Simulation summary

At the HSE12s level, Hf substituting for In in AgInTe2 in I-42d (1 in 8) (remark: doubtful: the moment doesn't fit the electron count, so bands are partly filled on this k-mesh) shows a calculated widest gap near the Fermi level of 1.236 eV, a calculated gap between filled and empty levels of 0.000 eV, a net spin moment of the cell of 0.751 μB and a largest spin moment on one atom of 0.364 μB. When undoped AgInTe2 (chalcopyrite, I-42d) is measured, the band gap is 0.96 eV. At the PBEsol level, a neutral Zr vacancy (V$_\text{Zr}$) (site 2 of 4) in Zr$_8$CN$_7$ in P4/mmm, No. 123 (relative to the pure elements, supercell of 32 atoms) shows a formation energy of 4.90 eV. At the PBEsol+D3(BJ) level, a neutral Ga vacancy (V$_\text{Ga}$) (3-fold site) in Ga$_2$Al$_4$N$_3$P$_3$ in P3m1, No. 156 (calculated in a cell of 48 atoms) (remark: doubtful: the moment doesn't fit the electron count, so bands are partly filled on this k-mesh) shows a calculated gap between filled and empty levels of 0.000 eV. According to LDA, BiSb$_5$SeTe$_8$ in Cm, No. 8 (remark: doubtful: the gap is so narrow that the bands may be inverted) has a hole mass (harmonic mean over directions) of 0.170 m_e. According to HSE06, Al$_4$GaN$_3$As$_2$ in P1, No. 1 has a hole mass (harmonic mean over directions) of 1.363 m_e and an energy of mixing from Ga5N3As2 and Al5N3As2 in the C2 structure of 16.38 meV/atom. At the HSE06 level, TiNb2WAl12 in Cmm2 shows a density of states within about 0.4 eV of the Fermi level of 0.139 states/eV per atom. According to r2SCAN, a substitutional N impurity at the O site (N$_\text{O}$) in powellite (CaMoO$_4$) (doped with 12.5% nitrogen) has a net spin moment of the cell of 1 μB. According to PBEsol, Pd substituting for Zn in wurtzite ZnO in P63mc (1 in 18) has a net spin moment of the cell of 2.074 μB and a largest spin moment on one atom of 1.085 μB. According to r2SCAN-L, a neutral Ac vacancy in AcOCl in P4/nmm (24-atom cell, from the pure elements) has a formation energy of 13.48 eV. At the r2SCAN level, a neutral Zn vacancy (V$_\text{Zn}$) in Mg$_2$CdZnTe$_4$ in I-42m, No. 121 (calculated in a cell of 32 atoms) shows a mean outward shift of the defect site's first shell of neighbours of -0.058 Å and a largest shift of a host atom of 0.083 Å. At the PBEsol level, a neutral Zn vacancy (V$_\text{Zn}$) (site 2 of 2) in Zn$_3$GeSb$_4$ in I-42m, No. 121 (calculated in a cell of 32 atoms) shows a density of states within about 0.4 eV of the Fermi level of 0.447 states/eV per atom. At the r2SCAN level, BiNbO$_4$ in I4$_1$/a, No. 88 shows a hole mass (harmonic mean over directions) of 1.263 m_e. At the r2SCAN+D3(BJ) level, As substituting for S (site 3 of 7) in ZrSn3S7Se in P1 (1 in 14) shows a net spin moment of the cell of 1 μB and a largest spin moment on one atom of 0.422 μB. According to HSE06+D3(BJ), a substitutional Y impurity at the Sc site (Y$_\text{Sc}$) in ScBr$_2$I in C2/m, No. 12 (1 of 8 replaced) has a substitution energy of -0.65 eV. At the PBEsol level, the (100) CeCoSb$_2$ surface in P4/nmm, No. 129 (slab thickness = 4.3 Å) (remark: doubtful) shows a density of states within about 0.2 eV of the Fermi level of 1.134 states/eV per atom. At the HSE06 level, a neutral Cr vacancy (V$_\text{Cr}$) (site 2 of 3) in NbCrCo in Amm2, No. 38 (relative to the pure elements, supercell of 36 atoms) (remark: doubtful: it includes the strain energy of another functional's geometry) shows a formation energy of 1.10 eV. According to EAM (force field), AgCu5 in Cmmm has a volume of 12.8 Å³/atom. At the r2SCAN+D4 level, SbAsSSe$_2$ in Cm, No. 8 shows a formation energy of -0.21 eV/atom. According to HSE06, a substitutional Pb impurity at the As site (Pb$_\text{As}$) in Cu$_3$AsS$_4$ in I-42m, No. 121 (1 of 4 replaced) has a density of states within about 0.4 eV of the Fermi level of 0.247 states/eV per atom. At the PBEsol level, the (110) surface of MgLaCuZn in F-43m (4.9 Å film) shows a work function of 2.96 eV. At the r2SCAN level, Si substituting for P (site 2 of 3) in In5GaP6 in P1 (1 in 18) shows a substitution energy of 1.94 eV. At the MACE-MPA-0 (machine-learned potential) level, a substitutional Ti impurity at the Au site (Ti$_\text{Au}$) in purple plague (AuAl$_2$) (1 of 8 replaced) (remark: doubtful) shows a substitution energy of 2.88 eV. At the LDA level, the (101) surface of Zr5Fe4Rh in P4/mmm (9.3 Å film) (remark: doubtful: it includes the strain energy of another functional's geometry) shows a surface energy of 2.90 J/m2. At the r2SCAN+D3(BJ) level, the (110) BaSr$_3$S$_4$ surface in P4/mmm, No. 123 (slab thickness = 9.1 Å) shows an ionization energy of 4.49 eV. According to r2SCAN, the (100) LiSrBi surface in P4/nmm, No. 129 (slab thickness = 4.8 Å) has a calculated band gap of 0.71 eV. According to r2SCAN+rVV10, a substitutional P impurity at the Te site (P$_\text{Te}$) (site 2 of 2) in Cu$_2$CdSnSeTe$_3$ in Cm, No. 8 (doped with 16.7% phosphorus) has a calculated gap between filled and empty levels of 0.000 eV. According to PBEsol, a neutral Hf-on-Rh antisite in HfZr2Rh2NiAl3 in Cm (27-atom cell, from the pure elements) has a formation energy of 3.30 eV. According to rMS-RPBEl, a neutral Rh-on-Pt antisite (Rh$_\text{Pt}$) in W$_3$Mo$_3$RhPt in P-4m2, No. 115 (relative to the pure elements, supercell of 32 atoms) (remark: doubtful: it includes the strain energy of another functional's geometry) has a formation energy of 0.76 eV. According to r2SCAN, a substitutional Sn impurity at the Al site (Sn$_\text{Al}$) (site 1 of 3) in Cu$_3$GaAl$_2$Se$_6$ in C2, No. 5 (1 of 8 replaced) has a substitution energy of 2.45 eV. According to HSE03, the (11-20) BeZn$_3$S$_2$Se$_2$ surface in R3m, No. 160 (slab thickness = 9.5 Å) has an electron affinity of 3.19 eV. At the r2SCAN level, TiTa5Pt2 in P-4m2 shows a lattice constant a of 5.154 Å and a lattice constant c of 5.108 Å. According to HSE06, the (10-10) Ca$_3$Mg$_3$In$_2$Ga surface in P-62m, No. 189 (slab thickness = 20.6 Å) (remark: doubtful) has a density of states within about 0.2 eV of the Fermi level of 0.458 states/eV per atom.